Q: What does ωB97X-D3(BJ) give for gaseous TeO2Br2⁻ (doublet, anion of: dibromodioxotellurium)?
A: The Hirshfeld charge of the tellurium atom is 0.58 e, the Hirshfeld atomic charge of each O is -0.46 e, the Hirshfeld atomic charge of each Br is -0.33 e, the Hirshfeld ρs(Te) is 0.21, the Hirshfeld spin population on each O atom is 0.13 and the Hirshfeld spin population on each Br atom is 0.26.

Q: What does ωB97X-D3(BJ) give for gaseous TeCl4⁻ (doublet, anion of: tellurium tetrachloride)?
A: The Hirshfeld charge of the tellurium atom is 0.40 e, the Hirshfeld atomic charge of each Cl is -0.35 e, the Hirshfeld ρs(Te) is 0.58 and the Hirshfeld spin population on each Cl atom is 0.11.

Q: What does ωB97X-D3(BJ) give for gaseous Te(SiMe3)⁻ (singlet, anion of: (trimethylsilyl)tellurium)?
A: The Hirshfeld charge of the tellurium atom is -0.68 e and the Hirshfeld charge on the trimethylsilyl ligand is -0.33 e.

Q: What does ωB97X-D3(BJ) give for gaseous TeMe2⁻ (doublet, anion of: dimethyltellurium) (remark: the ion is at best metastable)?
A: The Hirshfeld charge of the tellurium atom is -0.43 e, the least positive Hirshfeld (stockholder) charge on one coordinated methyl group is -0.37 e, the most positive Hirshfeld partial charge among the CH3 ligands is -0.20 e, the Hirshfeld ρs(Te) is 0.46, the min. Hirshfeld spin on one Me ligand is 0.05 and the max. Hirshfeld spin population per Me ligand is 0.49.